{"formula": "TlSnS3", "sg": "P-1", "xc": "r²SCAN+rVV10", "magnetic moment per atom [μB per atom]": 0.0}
{"formula": "α-LiSiON", "xc": "r2SCAN", "magnetic moment per atom [μB per atom]": 0.0}
{"formula": "K₂WO₄", "sg": "C2/m, monoclinic", "xc": "r²SCAN+rVV10", "magnetic moment per atom [μB per atom]": 0.0}
{"formula": "M'-YTaO₄", "sg": "P2/c, monoclinic", "xc": "r2SCAN", "magnetic moment per atom [μB per atom]": 0.0}
{"formula": "Sn₈IrW₇O₃₂", "sg": "P1, triclinic", "xc": "r2SCAN", "remark": "the magnetic order is undecided", "magnetic moment per atom [μB per atom]": 0.0}
{"formula": "Sm₃GaS₆", "sg": "Pnnm, orthorhombic", "xc": "r2SCAN", "remark": "4f moments left out", "magnetic moment per atom [μB per atom]": 0.0}
{"formula": "AgInS₂", "sg": "P3m1, trigonal", "xc": "r2SCAN", "magnetic moment per atom [μB per atom]": 0.0}
{"formula": "EuGaSn", "sg": "P6₃/mmc, hexagonal", "xc": "r2SCAN", "remark": "the magnetic order is undecided", "magnetic moment per atom [μB per atom]": 0.0}
{"formula": "NdZnSbO", "sg": "P4/nmm, tetragonal", "xc": "HSE06+D3", "remark": "4f moments left out", "magnetic moment per atom [μB per atom]": 0.0}
{"formula": "BiZn₁₆Al₁₅O₁₆N₁₆", "sg": "Cm, monoclinic", "xc": "r²SCANh", "magnetic moment per atom [μB per atom]": 0.0}
{"formula": "Rb₂LiPO₄", "sg": "Cmc2₁, orthorhombic", "xc": "r2SCAN", "magnetic moment per atom [μB per atom]": 0.0}
{"formula": "TaGe", "sg": "Immm", "xc": "r2SCAN", "magnetic moment per atom [μB per atom]": 0.0}
{"formula": "Ba₃Pt₂Bi₃", "sg": "Cmcm, orthorhombic", "xc": "r²SCAN+rVV10", "magnetic moment per atom [μB per atom]": 0.0}
{"formula": "Ca₂NiCoSi₄O₁₂", "sg": "C2, monoclinic", "xc": "r²SCAN+U", "magnetic moment per atom [μB per atom]": 0.0}
{"formula": "Rb₇Na₄PbCe₄F₂₄", "sg": "P2, monoclinic", "xc": "r²SCAN+U", "remark": "the magnetic order is undecided", "magnetic moment per atom [μB per atom]": 0.1}
{"formula": "YNi₄B", "sg": "P6/mmm, hexagonal", "xc": "r2SCAN", "magnetic moment per atom [μB per atom]": 0.0}
{"formula": "Pb₂Mg(BO₃)₂", "sg": "C2/c, monoclinic", "xc": "r2SCAN", "magnetic moment per atom [μB per atom]": 0.0}
{"formula": "Ti6Al2C", "sg": "Fm-3m", "xc": "r2SCAN", "magnetic moment per atom [μB per atom]": 0.3}
{"formula": "Eu₃V₂O₇", "sg": "I4/mmm, tetragonal", "xc": "r2SCAN", "remark": "the magnetic order is undecided", "magnetic moment per atom [μB per atom]": 0.6}
{"formula": "PrIrI", "sg": "P-3m1, trigonal", "xc": "r²SCAN+rVV10", "remark": "4f moments left out", "magnetic moment per atom [μB per atom]": 0.0}
{"formula": "NaBiSeS", "sg": "C2/m, monoclinic", "xc": "r²SCAN+rVV10", "magnetic moment per atom [μB per atom]": 0.0}
{"formula": "Ce₂ThO₆", "sg": "Immm, orthorhombic", "xc": "r2SCAN", "magnetic moment per atom [μB per atom]": 0.0}
{"formula": "PdAs₂", "sg": "Pnnm, orthorhombic", "xc": "r2SCAN", "magnetic moment per atom [μB per atom]": 0.0}
{"formula": "Ta₃Ge", "sg": "P4₂/n, tetragonal", "xc": "r²SCAN+rVV10", "magnetic moment per atom [μB per atom]": 0.0}